Calculations on the Ti₄CrGe₃ (101) surface (I4/mcm) (6.6 Å film) with r2SCAN meta-GGA (remark: doubtful) yield a surface energy of 1.72 J/m^2.

With r2SCAN meta-GGA, we obtain for an As_Sn center in Sn₂TiO₄ (P4₂/mbc) (1 in 8) (remark: doubtful) a net spin magnetization integrated over the cell of 1 μ_B.